First-principles data

Crystal & Space group & Case & Theory & PMOS drive current [μA/μm] \\
\hline
ScInO$_{3}$ & R-3, #148 & carriers: holes, level: amset-hse06, length: 16, thickness: 5, oxide: 1, gates: 2, supply: 0.7, off: -8 & DEVSIM, from AMSET on HSE06's bands & 258 \\